{"compound": "triclinic C7H7Cl2NO2S", "space_group": "P-1, triclinic", "method": "r2SCAN+rVV10", "bulk over shear modulus": 2.31, "longitudinal sound speed [km/s]": 3.35, "transverse sound speed [km/s]": 1.76, "mean sound speed [km/s]": 1.97, "Debye temperature [K]": 261, "minimum lattice thermal conductivity [W/(m K)]": 0.76}
{"compound": "orthorhombic TiCu3Ga", "space_group": "Cmcm, orthorhombic", "method": "r2SCAN", "remark": "metallic, and in good metals electrons carry most of the heat", "bulk over shear modulus": 2.88, "longitudinal sound speed [km/s]": 5.28, "transverse sound speed [km/s]": 2.57, "mean sound speed [km/s]": 2.89, "Debye temperature [K]": 367, "minimum lattice thermal conductivity [W/(m K)]": 1.1}
{"compound": "monoclinic KTl5Br6", "space_group": "C2/m, monoclinic", "method": "r2SCAN+rVV10", "bulk over shear modulus": 3.06, "longitudinal sound speed [km/s]": 2.26, "transverse sound speed [km/s]": 1.08, "mean sound speed [km/s]": 1.21, "Debye temperature [K]": 109, "minimum lattice thermal conductivity [W/(m K)]": 0.23}
{"compound": "orthorhombic Ca2ZnSi3", "space_group": "Fmmm, orthorhombic", "method": "r2SCAN", "remark": "metallic, and in good metals electrons carry most of the heat", "bulk over shear modulus": 1.37, "longitudinal sound speed [km/s]": 6.59, "transverse sound speed [km/s]": 4.01, "mean sound speed [km/s]": 4.43, "Debye temperature [K]": 481, "minimum lattice thermal conductivity [W/(m K)]": 1.1}
{"compound": "tetragonal La5In4Al", "space_group": "P4/mmm, tetragonal", "method": "r2SCAN", "remark": "metallic, and in good metals electrons carry most of the heat", "bulk over shear modulus": 2.26, "longitudinal sound speed [km/s]": 3.56, "transverse sound speed [km/s]": 1.88, "mean sound speed [km/s]": 2.10, "Debye temperature [K]": 200, "minimum lattice thermal conductivity [W/(m K)]": 0.42}
{"compound": "monoclinic SrB2S4", "space_group": "P2_1/c, monoclinic", "method": "r2SCAN", "bulk over shear modulus": 1.83, "longitudinal sound speed [km/s]": 5.45, "transverse sound speed [km/s]": 3.06, "mean sound speed [km/s]": 3.41, "Debye temperature [K]": 380, "minimum lattice thermal conductivity [W/(m K)]": 0.90}
{"compound": "orthorhombic BaSrCuGe2Si", "space_group": "Fmmm, orthorhombic", "method": "r2SCAN", "remark": "metallic, and in good metals electrons carry most of the heat", "bulk over shear modulus": 1.31, "longitudinal sound speed [km/s]": 4.76, "transverse sound speed [km/s]": 2.93, "mean sound speed [km/s]": 3.23, "Debye temperature [K]": 330, "minimum lattice thermal conductivity [W/(m K)]": 0.69}
{"compound": "V5Te4", "space_group": "C2/m", "method": "r2SCAN", "bulk over shear modulus": 1.39, "longitudinal sound speed [km/s]": 3.98, "transverse sound speed [km/s]": 2.41, "mean sound speed [km/s]": 2.67, "Debye temperature [K]": 283, "minimum lattice thermal conductivity [W/(m K)]": 0.62}